{"formula": "reaction Ru(acac)2(CO)2* → Ru(acac)2(CO)* + CO* on Ru(0001) precovered with 5.0 CH3 per nm²", "case": "1.59 nm² cell, acac: acetylacetonate", "xc": "RPBE//rev-vdW-DF2", "transition-state destabilisation relative to the clean surface, both energies referenced to the gas (positive = less stable) [eV]": 2.00}
{"formula": "the reaction (CH3)3CNH2* → CH3C(CH2)(CH3)NH2* + H* on Rh(111) precovered with 1.9 (Cp) per nm²", "case": "1.57 nm² cell", "xc": "r2SCAN+rVV10//rev-vdW-DF2", "remark": "the same calculation in rev-vdW-DF2 missed its lab check on clean surfaces' barriers; the slab's lower magnetic state isn't used; the clean surface's cell may differ in width", "transition-state destabilisation relative to the clean surface, both energies referenced to the gas (positive = less stable) [eV]": 0.36}
{"formula": "reaction Al(N(CH3)2)3* → Al(N(CH3)2)2* + N(CH3)2* on Al/Sc-terminated Al3Sc(111) precovered with 3.4 N(CH3)2 per nm²", "case": "2.03 nm² of surface per periodic cell", "xc": "r2SCAN+rVV10//rev-vdW-DF2", "remark": "the same calculation in rev-vdW-DF2 missed its lab check on clean surfaces' barriers; the layer rearranges into a higher form than its reference, and a lower one may exist; it binds differently on the clean surface", "transition-state destabilisation relative to the clean surface, both energies referenced to the gas (positive = less stable) [eV]": 1.60}
{"formula": "surface reaction Al(CH3)3F_ad → Al(CH3)3_ad + F_ad on Al-terminated Al3Ta(110) in the presence of 8.6 coadsorbed C per nm²", "case": "1.4 nm² of surface per periodic cell", "xc": "rev-vdW-DF2", "remark": "this method missed its lab check on clean surfaces' barriers; the layer has a lower arrangement that the search missed; the surface itself rearranges; counts from the reactant's rearranged layer; may include a further rebuilding of the surface; the clean surface's value is doubtful; further bonds break past the saddle", "transition-state destabilisation relative to the clean surface, both energies referenced to the gas (positive = less stable) [eV]": -0.67}
{"formula": "surface reaction CH3OH(ads) + F(ads) → CH3O(ads) + HF(ads) on Ir(211) bearing 12.8 preadsorbed F per nm²", "case": "1.09 nm² of surface per periodic cell", "xc": "r2SCAN+rVV10//rev-vdW-DF2", "remark": "the same calculation in rev-vdW-DF2 missed its lab check on clean surfaces' barriers; the layer rearranges into a higher form than its reference, and a lower one may exist; it binds differently on the clean surface; the clean surface's value is doubtful", "transition-state destabilisation relative to the clean surface, both energies referenced to the gas (positive = less stable) [eV]": 0.75}
{"formula": "Si3H8* → SiH3SiH2* + SiH3* step on Si-terminated tetragonal-phase MoSi2(112) at a CO pre-coverage of 9.7 nm⁻²", "case": "1.24 nm² of surface per periodic cell", "xc": "rev-vdW-DF2", "remark": "this method missed its lab check on clean surfaces' barriers; the layer has a lower arrangement that the search missed; the surface itself rearranges; counts from the reactant's rearranged layer; may include a further rebuilding of the surface; only an estimate, as no saddle converged; it binds differently on the clean surface", "transition-state destabilisation relative to the clean surface, both energies referenced to the gas (positive = less stable) [eV]": 2.36}
{"formula": "transfer of one chlorine atom from Al(CH3)2Cl* to the surface, leaving Al(CH3)2*, on IrAl(110) (Al/Ir-terminated, 7.8 preadsorbed CH3/nm²)", "case": "1.02 nm² of surface per periodic cell", "xc": "rev-vdW-DF2", "remark": "this method missed its lab check on clean surfaces' barriers; the surface itself rearranges; the layer rearranges into a higher form than its reference, and a lower one may exist; it binds differently on the clean surface; the clean surface's value is doubtful", "transition-state destabilisation relative to the clean surface, both energies referenced to the gas (positive = less stable) [eV]": 3.25}
{"formula": "*(CH3)2NNH2 → *CH3N(CH2)NH2 + *H on (CH3)3CN*-precovered Mo(110), 2.9 (CH3)3CN* nm⁻²", "case": "1.75 nm² of surface per periodic cell", "xc": "RPBE//rev-vdW-DF2", "remark": "the clean surface's cell may differ in width", "transition-state destabilisation relative to the clean surface, both energies referenced to the gas (positive = less stable) [eV]": 1.99}